DFT results

Calculations on a Pt-on-Ir substitution in orthorhombic IrLa3O7 in Cmcm, no. 63 (1 of 4 replaced) with r2SCAN yield a DOS within ~0.4 eV of E_F of 0.183 states/eV per atom, a near-E_F spin polarization of -70.50 %, a total spin magnetic moment of the cell of 7 μB and a maximum spin magnetic moment on a single atom of 1.082 μB. With HSE06, we obtain for tetragonal Rh5Mo4W in P4/mmm, no. 123 a DOS within ~0.4 eV of E_F of 0.413 states/eV per atom. Calculations on trigonal Co5Rh3Ru2 in P3m1, no. 156 with PBEsol yield a DOS within ~0.4 eV of E_F of 1.199 states/eV per atom, a near-E_F spin polarization of -8.57 % and a maximum spin magnetic moment on a single atom of 1.773 μB. Calculations on orthorhombic Co6Fe5Si in Immm, no. 71 with PBEsol+SOC yield a DOS within ~0.4 eV of E_F of 0.880 states/eV per atom, a maximum spin magnetic moment on a single atom of 2.710 μB and a largest single-atom μ_orb (magnitude) of 0.058 μB. With PBEsol, we obtain for a Mn-on-Sb substitution in triclinic Y6Sb2As3Te in P-1, no. 2 (1 of 6 replaced) a DOS within ~0.4 eV of E_F of 0.350 states/eV per atom, a near-E_F spin polarization of -19.55 %, a total spin magnetic moment of the cell of 3.273 μB and a maximum spin magnetic moment on a single atom of 3.528 μB. Calculations on a neutral vacancy on the Hf sublattice in cubic Al4HfSc in F-43m, no. 216 (48 atoms/cell) with HSE06 yield a DOS within ~0.4 eV of E_F of 0.332 states/eV per atom. Calculations on tetragonal SnLaZn in I4/mmm, no. 139 with LDA (remark: doubtful) yield a DOS within ~0.4 eV of E_F of 0.584 states/eV per atom. With PBEsol, we obtain for a Ti-on-Mo substitution in D019 Co3Mo in P63/mmc, no. 194 (1 of 6 replaced) a DOS within ~0.4 eV of E_F of 0.936 states/eV per atom, a near-E_F spin polarization of -0.53 % and a maximum spin magnetic moment on a single atom of 0.070 μB. Calculations on Zr substituting for Hf (3-fold site) in Hf4Bi2SbP in P-3m1 (25% Zr) with rSCAN yield a DOS within ~0.4 eV of E_F of 0.308 states/eV per atom. Calculations on cubic AuMg7 in Fm-3m, no. 225 with HSE06 (remark: doubtful) yield a DOS within ~0.4 eV of E_F of 0.441 states/eV per atom. With HSE12s, we obtain for Sn substituting for Mg (13-fold site) in Mg2Ga in P-62c (2.78% Sn) a DOS within ~0.4 eV of E_F of 0.296 states/eV per atom. Calculations on monoclinic Y5SiTe5 in C2/m, no. 12 with rev-vdW-DF2 yield a DOS within ~0.4 eV of E_F of 0.244 states/eV per atom.